First-principles data

At the rev-vdW-DF2//r2SCAN+rVV10 level, the reaction Ru(EtCp)* + H2 → RuH* + EtCpH on methylated amorphous SiO2 (a model of SiOCH), with 2.8 Si-CH3 and 1.4 OH per nm², carrying the product of O-H* + Ru(EtCp)(NC4H4) → O-Ru(EtCp)* + pyrrole (A = 1.45 nm² per cell) (remark: not checked against measurements; from a constrained structure, not a true saddle; one patch of a glass that a learned potential made; the adsorbed and transition states count from slightly different forms of the surface; the reference surface relaxed to a lower form; the slab may have a lower form) shows an activation energy E_a referenced to the adsorbed state of 1.04 eV. According to optB88-vdW//r2SCAN+rVV10, the reaction HfCp(NMe2)3 → Hf(C5H5)(NMe2)2* + NMe2* (HfCp(NMe2)3 = (cyclopentadienyl)tris(dimethylamido)hafnium) on hydroxylated monoclinic HfO2(-111), with 2.3 terminal OH and 2.3 bridging OH per nm² (1.31 nm² cell) (remark: r2SCAN+rVV10 missed its lab check on barriers) has an activation energy E_a referenced to the adsorbed state of 0.40 eV and a transition-state level, with the zero of energy at the separated reactants of -1.00 eV. According to rev-vdW-DF2//r2SCAN+rVV10, the reaction Mo(CO)6 → Mo(CO)5* + CO* at a full inhibitor layer of 2,2,6,6-tetramethyl-3,5-heptanedione (enol) (bound by Hthd → C11H19O2* + ½ H2; 1.7 per nm²) on bare TiN(100) surface (A = 1.78 nm² per cell) (remark: not checked against measurements; an unconfirmed saddle; its electronic state is in doubt) has an activation energy E_a referenced to the adsorbed state of 1.04 eV.